DFT results

Compound & Symmetry & System & Functional & Calculated band gap [eV] & lab value \\
\hline
TaVO5 & Pmc21, orthorhombic & +1.5% (001) biaxial strain & DFT-HSE06 & 2.9 & - \\
ordered Sb2Se0.5Te2.5 & Imm2, orthorhombic & under an applied pressure of 4.5 GPa & DFT-HSE06 & 0.0 & - \\
zinc telluride & P4/nmm, tetragonal & - & r2SCAN-L & 0.5 & ZnTe (phase not stated): band gap = 2.26 eV (300 K, direct; zincblende and wurtzite not distinguished) \\
C6H18Cl2N2Pd & C2/m, monoclinic & - & DFT (LDA) & 2.1 & - \\
GaAl4PAs4 & Imm2, orthorhombic & - & r2SCAN-L & 1.7 & - \\
C10H10Cl4N2Pt & C2/m & - & HSE06+D3(BJ) & 2.0 & - \\
TiMo3Se7Te & P3m1 & - & HSE06+D3(BJ) & 0.0 & - \\
SnMo2S2Se4 & P3m1 & - & DFT-HSE06 & 0.0 & - \\